hexagonal SiCO4 (P6_3mc) by SevenNet-0+D3(BJ) (machine-learned potential) → formation energy per atom -1.74 eV per atom
tetragonal CdSnO2 (P4mm) by MACE-MPA-0 (machine-learned potential) (remark: doubtful: it includes the strain energy of another functional's geometry) → formation energy per atom -1.11 eV per atom
monoclinic HfMo3N4 (P2/m) by PBEsol (remark: doubtful: it includes the strain energy of another functional's geometry) → formation energy per atom -0.87 eV per atom
TiIrCo2 (P4/mmm) by r2SCAN → formation energy per atom -0.35 eV per atom
tetragonal BaCuNiSb2 (I-4m2) by MACE-MPA-0 (machine-learned potential) → formation energy per atom -0.47 eV per atom
monoclinic Sn2SiGe3 (Cm) by LDA (remark: doubtful: it includes the strain energy of another functional's geometry) → formation energy per atom 0.09 eV per atom
tetragonal CsRbBr2 (P4/mmm) by PBEsol → formation energy per atom -1.87 eV per atom
triclinic HfSiGe2O8 (P-1) by r2SCAN (remark: doubtful: it includes the strain energy of another functional's geometry) → formation energy per atom -2.52 eV per atom